chalcopyrite CuGaTe2: calculated and measured properties

Debye temperature: measured: 226.2 K (low-temperature limit, T to 0 K) | calculated: r2SCAN, from the elastic constants 238 K; DFT-PBEsol 233.4 K; PET-OMAD-S (machine-learned potential) 215.1 K; r2SCAN+rVV10, from the elastic constants 238 K; r2SCAN+rVV10 241 K; PET-MAD-S 1.6 (machine-learned potential) 223.6 K; WC 230.4 K; DFT-r2SCAN 239.9 K
Formation energy: measured: -168.2 kJ/mol, or -0.4358 eV/atom (formation enthalpy) | calculated: DFT-PBE -0.28 eV/atom; vdW-DF2 -0.306 eV/atom; BEEF-vdW -0.289 eV/atom; DFT (LDA) -0.252 eV/atom; DFT-HSE06 -0.427 eV/atom; r2SCAN+D4 -0.325 eV/atom; PBE0 -0.439 eV/atom; PBEsol+D3(BJ) -0.083 eV/atom; HSEsol -0.403 eV/atom; B3LYP -0.451 eV/atom; r2SCAN0 -0.481 eV/atom; the RPA on formation and cohesion (on r2SCAN's orbitals) -0.39 eV/atom; DFT-PBEsol -0.236 eV/atom; PET-OMAD-S (machine-learned potential) -0.224 eV/atom
Thermal expansion at 300 K: measured: 6.9 10⁻⁶/K | calculated: PET-OMAD-S (machine-learned potential) 8.524 10⁻⁶/K; DFT-r2SCAN 9.593 10⁻⁶/K; DFT-PBEsol 8.19 10⁻⁶/K; r2SCAN, quasi-harmonic to first order 10.3 10⁻⁶/K